## orthorhombic W<sub>2</sub>SiGe<sub>3</sub> (No. 38)
GGA-PBEsol results
remark: without LO-TO splitting
top optical phonon: 348 cm⁻¹

## monoclinic Hg<sub>2</sub>Zn<sub>2</sub>Se<sub>3</sub>Te (No. 6), fixed Cd<sub>2</sub>Zn<sub>2</sub>Se<sub>3</sub>Te cell
GGA-PBEsol results
remark: without LO-TO splitting
top optical phonon: 213 cm⁻¹

## orthorhombic CoPt<sub>2</sub>NiAl<sub>4</sub> (No. 65)
PET-OMat-S (machine-learned potential) results
remark: without LO-TO splitting
top optical phonon: 375 cm⁻¹

## tetragonal K<sub>2</sub>Li<sub>2</sub>SeTe (No. 99)
PET-OMAD-S (machine-learned potential) results
remark: without LO-TO splitting
top optical phonon: 344 cm⁻¹

## monoclinic Tl<sub>2</sub>ZrBr<sub>6</sub> (No. 12)
HSE06 hybrid DFT results
remark: without LO-TO splitting
top optical phonon: 220 cm⁻¹

## tetragonal VNbWC<sub>3</sub> (No. 107)
GGA-PBEsol results
remark: without LO-TO splitting
top optical phonon: 749 cm⁻¹

## SrMgZnGa2 (I-4m2), +0.75% biaxial strain in the (110) plane
GGA-PBEsol results
remark: without LO-TO splitting
top optical phonon: 245 cm⁻¹

## orthorhombic YLuO<sub>3</sub> (No. 62), (001) biaxial strain, ε = +4.5%
r2SCAN meta-GGA results
remark: without LO-TO splitting
top optical phonon: 622 cm⁻¹

## Sn2Ge3Se6 (C2)
GGA-PBEsol results
remark: without LO-TO splitting
top optical phonon: 188 cm⁻¹

## rock-salt magnesium selenide (No. 225), -4.5% uniaxial strain parallel to [111]
r2SCAN meta-GGA results
remark: without LO-TO splitting
top optical phonon: 197 cm⁻¹

## cubic MgTiCu<sub>4</sub> (No. 216)
optPBE-vdW results
remark: without LO-TO splitting
top optical phonon: 324 cm⁻¹

## orthorhombic AuBO<sub>2</sub> (No. 69)
HSE12s results
remark: without LO-TO splitting
top optical phonon: 1257 cm⁻¹

## hexagonal Ni<sub>2</sub>Si<sub>3</sub> (No. 194)
PET-OMat-S (machine-learned potential) results
remark: without LO-TO splitting
top optical phonon: 368 cm⁻¹

## cubic ScNbAl<sub>4</sub> (No. 216)
PET-OMat-S (machine-learned potential) results
remark: without LO-TO splitting
top optical phonon: 512 cm⁻¹

## orthorhombic strontium orthoplumbate (No. 55)
GGA-PBEsol results
remark: without LO-TO splitting
top optical phonon: 514 cm⁻¹

## triclinic Al<sub>2</sub>SeSCl<sub>2</sub> (No. 2)
r²SCAN+D3(BJ) results
remark: without LO-TO splitting
top optical phonon: 571 cm⁻¹

## orthorhombic HfCrPt<sub>4</sub> (No. 47), fixed HfMoPt<sub>4</sub> cell
PET-OMat-S (machine-learned potential) results
remark: without LO-TO splitting
top optical phonon: 193 cm⁻¹

## trigonal Hf<sub>4</sub>TiS<sub>6</sub>Se<sub>4</sub> (No. 156)
PET-OMat-S+D3(BJ) (machine-learned potential) results
remark: without LO-TO splitting
top optical phonon: 331 cm⁻¹

## tetragonal NaAlHfO<sub>4</sub> (No. 82), fixed NaAlVO<sub>4</sub> cell
MACE-MPA-0 (machine-learned potential) results
remark: without LO-TO splitting
top optical phonon: 809 cm⁻¹

## CaP (P-62m)
r2SCAN meta-GGA results
remark: without LO-TO splitting
top optical phonon: 438 cm⁻¹

## Zr2NiP (Amm2)
GGA-PBEsol results
remark: without LO-TO splitting
top optical phonon: 371 cm⁻¹

## K2CdSnS4 (C2)
r²SCAN+D3(BJ) results
remark: without LO-TO splitting
top optical phonon: 357 cm⁻¹

## CaCu (Cmcm)
r2SCAN meta-GGA results
remark: without LO-TO splitting
top optical phonon: 200 cm⁻¹

## Pt5Al (P-62m), on the lattice of Pt5In
HSE06 hybrid DFT results
remark: without LO-TO splitting
top optical phonon: 164 cm⁻¹